Compound & Functional & Shortest distance to an Pt atom at the most stable adsorption site [Å] & Vertical distance above the outermost atom of the clean surface, at the minimum-energy site [Å] & QTAIM (Bader) charge at the minimum-energy site [e] & abs(μ_spin) on the adatom (Hirshfeld, lowest site) [μB] & hcp-site energy referenced to the fcc site [eV] \\
\hline
a single Ru adatom on Pt(111) & r²SCAN+rVV10 & 2.46 & 1.77 & 0.53 & 2.71 & 0.118 \\